Task: estimate the PBEsol on r2SCAN+rVV10 geometries result for a ferroelectric Pca2_1 ZrO<sub>2</sub>(001) film sandwiched between Mo(110) electrodes under short-circuit conditions (8 cation planes thick, bcc Mo strained to fit the film, abrupt single-domain model, polarization counted from cubic fluorite, with 1/2 O removed and 1/2 N added for each outermost cation at its top interface) (remark: not checked against measurements).
Answer: difference in electron barrier height averaged over both contacts (upward minus downward polarisation) -0.29 eV and energy difference between the two polarisation directions (upward minus downward) -0.12 J m-2

Q: What does RPBE on r2SCAN+rVV10 geometries give for a ferroelectric Pca2_1 ZrO<sub>2</sub>(111) film sandwiched between Ru(0001) electrodes under short-circuit conditions (6 cation planes thick, hcp Ru strained to fit the film, abrupt single-domain model, polarization counted from cubic fluorite, with 1 O added for each outermost cation at its top interface) (remark: not checked against measurements)?
A: The difference in electron barrier height averaged over both contacts (upward minus downward polarisation) is -0.27 eV and the energy difference between the two polarisation directions (upward minus downward) is -0.35 J m-2.

Q: What does r2SCAN+rVV10 give for a shorted FeCAP made of (001)-oriented Pca21 ZrO<sub>2</sub> and (111)-oriented, titanium-terminated TiN electrodes (8 cation planes thick, rock-salt TiN strained to fit the film, abrupt single-domain model, polarization counted from cubic fluorite, with 1/2 O added for each outermost cation at its top interface) (remark: not checked against measurements; a band edge is near the Fermi level in r2SCAN+rVV10, so carriers may spill into the film; electrons in the film probably pin an interface's barrier)?
A: The difference in electron barrier height averaged over both contacts (upward minus downward polarisation) is 0.23 eV.

Task: estimate the RPBE on r2SCAN+rVV10 geometries result for a ferroelectric Pca2_1 HfO<sub>2</sub>(111) film sandwiched between Ru(0001) electrodes under short-circuit conditions (6 cation planes thick, hcp Ru strained to fit the film, abrupt single-domain model, polarization counted from cubic fluorite, with 1/2 O added and 1/2 H added for each outermost cation at its top interface) (remark: not checked against measurements).
Answer: difference in electron barrier height averaged over both contacts (upward minus downward polarisation) -0.16 eV and energy difference between the two polarisation directions (upward minus downward) -0.05 J m-2